First-principles data

We ran rev-vdW-DF2 on a single Sb-for-Al substitution 2.1 Å under the mixed Al–Ni termination of NiAl(110) and found that its Sb z-coordinate relative to the top atoms of the clean slab (positive towards vacuum) is -2.06 Å, its Sb offset from the lattice site is 0.07 Å, its nearest Sb–Ni separation is 2.50 Å, its nearest Sb–Al separation is 2.94 Å, its atoms-in-molecules (AIM) charge of antimony is 0.01 e and its greatest distance moved by a host atom is 0.15 Å.

When a single Sb-for-Co substitution 0.1 Å under the mixed Co–Si termination of CoSi(100) (Sb displaced from the lattice site after relaxation) is calculated with rev-vdW-DF2 (remark: metastable, as the impurity lies lower away from the site), the Sb z-coordinate relative to the top atoms of the clean slab (positive towards vacuum) is 1.00 Å, the Sb offset from the lattice site is 1.11 Å, the nearest Sb–Si separation is 2.64 Å, the nearest Sb–Co separation is 2.91 Å, the atoms-in-molecules (AIM) charge of antimony is 0.13 e and the greatest distance moved by a host atom is 0.21 Å.

We ran rev-vdW-DF2 on Si-terminated NbSi₂(101̄2) with one Si atom in the surface plane replaced by Sb and found that its Sb z-coordinate relative to the top atoms of the clean slab (positive towards vacuum) is 0.44 Å, its Sb offset from the lattice site is 0.44 Å, its nearest Sb–Si separation is 2.80 Å, its nearest Sb–Nb separation is 2.86 Å, its atoms-in-molecules (AIM) charge of antimony is -0.31 e and its greatest distance moved by a host atom is 0.04 Å.

When substitutional Sb at the Ir site 0.6 Å below the Si-terminated IrSi(011) surface (axis convention b < a < c, Sb relaxes away from the substitutional site) is calculated with rev-vdW-DF2 (remark: metastable, as the impurity lies lower away from the site), the Sb z-coordinate relative to the top atoms of the clean slab (positive towards vacuum) is 0.94 Å, the Sb offset from the lattice site is 1.67 Å, the nearest Sb–Ir separation is 2.64 Å, the nearest Sb–Si separation is 2.82 Å, the atoms-in-molecules (AIM) charge of antimony is 0.35 e and the greatest distance moved by a host atom is 0.40 Å.